Simulation summary

Ge(110) terminated with 1 ML H (one per top Ge atom) and carrying an extra 2.9 H/nm², simulation cell with a 1.36 nm² cross-section parallel to the surface by r2SCAN+rVV10 (remark: a rebuilt layer, which a real surface needn't reach) → mean H-Ge bond length (added H bonded to 1 Ge) 1.538 Å